Simulation summary

At the rev-vdW-DF2 level, the band of the Si-O stretch of OH bonded to Hf and Si (one mode per cell) at the reacting site after the step Hf-O-H* + SiMe3(NMe2) → Hf-O-SiMe3* + HNMe2 (earlier: HfCl4 binds at O-H and loses Cl as HCl, then H2O replaces the grafted group's Cl with OH, releasing HCl (three times)) on (101)-oriented alpha-cristobalite SiO2 with 4.9 Q3 Si-OH surface sites per nm² (lateral cell size 1.6 nm²) (remark: not checked against measurements; another conformer than in r2SCAN+rVV10; the product may have lower forms) shows an infrared intensity I_⊥ (per cell, field perpendicular to the surface plane) of 51 km/mol.